## monoclinic GdIr3O6 (C2/m, monoclinic), (001)-oriented surface
r²SCAN results
remark: may be polar
E_surf: 1.7 J/m2

## monoclinic Al3AsS3 (Cm, monoclinic), (010)-oriented surface
r²SCAN results
E_surf: 0.6 J/m2

## cubic RhInP (F-43m, cubic), (311)-oriented surface
r²SCAN results
remark: perhaps lowered by a distortion
E_surf: 0.6 J/m2

## CaOs2O6 (P-31m), (2-1-12) surface
r²SCAN results
E_surf: 1.0 J/m2

## trigonal BaSnTeO6 (P312, trigonal), (0001)-oriented surface
r²SCAN results
E_surf: 0.8 J/m2

## hexagonal ZrPt3 (P6_3/mmc, hexagonal), (0001)-oriented surface
r2SCAN+rVV10 results
E_surf: 2.1 J/m2

## monoclinic LiBe2BO4 (Pc, monoclinic), (230)-oriented surface
r²SCAN results
remark: may be polar
E_surf: 1.4 J/m2

## tetragonal Ti2Nb3Cu2 (I4/mmm, tetragonal), (110)-oriented surface
r²SCAN results
E_surf: 2.1 J/m2

## orthorhombic ScPtAl (Pnma, orthorhombic), (101)-oriented surface
r²SCAN results
E_surf: 1.6 J/m2

## hexagonal KNbSe2 (P6_3/mmc, hexagonal), (0001)-oriented surface
r2SCAN+rVV10 results
E_surf: 0.7 J/m2

## orthorhombic Ti4NbC3N2 (Immm, orthorhombic), (001)-oriented surface
r²SCAN results
E_surf: 1.6 J/m2

## cubic Ag6Ge4Si6P12S (I-43m, cubic), (100)-oriented surface
r²SCAN results
E_surf: 1.0 J/m2

## rhombohedral ZnSiF6 (R-3, rhombohedral), (01-12)-oriented surface
r²SCAN results
E_surf: 0.4 J/m2

## Ir2Ga2Si (P-3m1), (01-12) surface
GGA-PBEsol results
E_surf: 1.5 J/m2

## tetragonal Ca3YO4 (I4/mmm, tetragonal), (101)-oriented surface
GGA-PBEsol results
E_surf: 1.0 J/m2

## hexagonal Os2TiAl (P6_3/mmc, hexagonal), (10-11)-oriented surface
r²SCAN results
E_surf: 2.1 J/m2